Simulation summary

crystal & system & method & remark & result \\
\hline
amorphous HfO$_2$ surface with 6.7 F atoms per nm² & bis(ethylcyclopentadienyl)ruthenium adsorbed on a full inhibitor layer of aniline (bound by aniline → aniline*; 3.3 per nm²), in-plane cell area 1.19 nm² & r2SCAN+rVV10 & one patch of a glass that a learned potential made; the slab has a lower form & shortest distance from the molecule's H to the surface's F 2.24 Å; height of the precursor's Ru above the undisturbed layer's top heavy atom 1.9 Å; net Bader charge of the adsorbed molecule 0.00 e \\
amorphous Si$_3$N$_4$ surface with 4.3 F atoms and 4.3 NH groups per nm² & (1-ethyl-1,4-cyclohexadiene)(ethylbenzene)ruthenium adsorbed, in-plane cell area 1.16 nm² & r2SCAN+rVV10 & crowded by its periodic images; one patch of a glass that a learned potential made; the slab has a lower form & shortest distance from the molecule's H to the surface's F 2.28 Å; elongation of the molecule's most stretched Ru-C bond on adsorption 3 %; net Bader charge of the adsorbed molecule 0.03 e \\